Task: estimate the r2SCAN+rVV10 result for rhombohedral NpK3Cl6 (space group R-3, rhombohedral).
Answer: energy offset ΔE to the next same-spin valence band 0.11 eV

Task: estimate the r2SCAN+U result for trigonal CoMgF6 (space group P-31c, trigonal).
Answer: energy offset ΔE to the next same-spin valence band 0.00 eV